DFT results

When Co16FeMo [C2/m, monoclinic] is calculated with DFT-r2SCAN, the net magnetization is 1.69 μB per atom.
We ran HSE06+D3 on Br3La [R-3, rhombohedral] (using the YBr3 cell parameters) and found that its elastic stiffness c33 is 17.83 GPa, its elastic stiffness c44 is 2.66 GPa and its Poisson's ratio νH in the Hill approximation is 0.401.
We ran r²SCAN+rVV10 on MoO12W3 [Pmmm, orthorhombic] ((010) biaxial strain, ε = -0.8%) (remark: doubtful) and found that its hole eff. mass (directional harmonic avg.) is 1.680 m_e.
When C6Ge3Ta2Ti [P3m1, trigonal] is calculated with PBEsol+DMFT, the maximum dynamically screened moment of a d shell in the paramagnetic state is 0.058 μ_B, the largest instantaneous d-electron local moment is 1.457 μ_B and the quasiparticle mass renormalisation is 1.020.
When Au5Mo [P2/m, monoclinic] ((001) biaxial strain, ε = +0.8%) is calculated with DFT-r2SCAN, the calculated band gap is 0.00 eV.
When CoV4 [Fmmm, orthorhombic] (P = 12 GPa) is calculated with HISS, the mean density of states in a window of roughly ±0.2 eV centred on EF is 0.788 states/eV per atom.
We ran MACE-MPA-0 (machine-learned potential) on AlCo2Rh [P4/mmm, tetragonal] and found that its volume per atom is 12.5 Å³/atom.
We ran DFT-r2SCAN on CoCu8 [I4/mmm, tetragonal] and found that its formation energy is 0.09 eV per atom.